First-principles data

Formula & Case & Theory & Remark & Thermodynamic charge transition level ε(+1/0) relative to the valence band maximum of monolayer WS$_2$ [eV] & Thermodynamic charge transition level ε(-1/-2) relative to the valence band maximum of monolayer WS$_2$ [eV] \\
\hline
S-vacancy–2F complex near the interface of an amorphous HfO$_2$ overlayer on monolayer WS$_2$ & d = 1.5 Å from interface 1 into ML WS$_2$ & TASK & one site in one model; one charge is only metastable; includes a wider rearrangement of the stack; the same calculation in HSE06 missed its lab check & -0.33 & 1.96 \\